Calculated properties

With r2SCAN with the coupling to phonons, we obtain for TiNb2C3 (space group C2/m) a γ (r2SCAN) of 7.55 mJ/(mol K²). With HSE06 hybrid DFT, we obtain for Sc3GaO6 (space group R-3) a κL along the highest-κL direction (BTE, HSE06, 300 K) of 12.65 W/mK. With Boltzmann equation in r2SCAN, we obtain for CuMg2AlSe4 (space group I-42m) an off-diagonal fraction κOD/κL at room temperature (BTE, r2SCAN) of 2.42 %, a lattice thermal conductivity anisotropy ratio κ_max/κ_min at room temperature (BTE, r2SCAN) of 1.04, a smallest principal value of the lattice thermal conductivity tensor at room temperature calculated with the r²SCAN functional of 5.42 W/mK, a r2SCAN BTE mode-averaged phonon linewidth normalized by frequency at room temperature of 1.82 % and a mean κ_lat at room temperature obtained by solving the phonon Boltzmann equation with r2SCAN force constants of 5.49 W/mK. With r2SCAN+rVV10, we obtain for LaMgBi2 (space group P4/nmm) a modulus of elasticity in shear of 27 GPa and an elastic modulus of 69 GPa.